DFT-PBEsol run on Mo2Si6W in C222, #21, +2% biaxial strain in the (010) plane finished: volume = 13.7 Å³ per atom
PBE+D3(BJ) run on PtSe2 in P63/mmc finished: formation energy = 0.02 eV per atom
DFT-PBE run on SSeSnZn in P3m1, #156 finished: volume = 28.6 Å³ per atom
DFT-r2SCAN run on ThCr2Si2-type As2CeNi2 (remark: doubtful) finished: density of states within about 0.2 eV of the Fermi level = 1.089 states/eV per atom, spin polarisation near the Fermi level = 62.83 %, largest spin moment on one atom = 0.706 μB
DFT-PBE run on CoPd in P-6m2, #187 finished: density = 10.26 g/cm³, mean distance to the nearest neighbour = 2.636 Å, lattice constant a = 2.694 Å, lattice constant c = 4.257 Å, mean distance from the Pd site to its 12 nearest neighbours = 2.665 Å
DFT-r2SCAN run on zinc-blende SiSn finished: volume = 27.2 Å³ per atom
DFT-PBE run on AgMo in R-3m, #166 (remark: doubtful) finished: mean Fermi velocity = 5.693 10⁵ m/s
DFT-r2SCAN run on Cd2F6Hg in P-3m1, #164, +3% biaxial strain in the (0001) plane finished: strain normal to the (0001) plane = -3.810 %
DFT-PBE run on Mg6S3SeTe2 in P31m, #157, -0.5% biaxial strain in the (0001) plane finished: energy relative to the unstrained cell = 0.321 meV/atom, mean in-plane stress, positive in tension = -0.382 GPa
HSE06@PBE run on Sn2SSe3 in P-3m1, +0.5% biaxial strain in the (0001) plane finished: theoretical smallest direct gap = 1.634 eV
revPBE run on Al3PAs2 in P3m1, +2.4% biaxial strain in the (0001) plane finished: theoretical band gap = 1.51 eV
DFT-PBEsol run on cubic potassium hexachlorostannate finished: mean electron effective mass = 0.44 electron masses
DFT-PBEsol run on thorium germanate in I41/a, #88, +0.75% biaxial strain in the (001) plane finished: static dielectric constant = 20.1
MACE-MPA-0 (machine-learned potential) run on antiperovskite CCdNi3 finished: bulk modulus = 174 GPa
B3LYP run on GeSi in P-3m1, #164, -4.5% uniaxial strain along [0001], other dimensions held finished: theoretical band gap = 1.21 eV [observed: Si0.5Ge0.5 (alloy, amorphous): optical gap 1.43 eV (film, hydrogenated a-Si,Ge:H, about 50 at.% Ge, magnetron sputtered, Tauc plot)]
DFT-PBEsol run on O10Sb2TaV in Amm2, #38, +2.25% biaxial strain in the (010) plane (remark: doubtful) finished: hole mass (harmonic mean over directions) = 5.234 m_e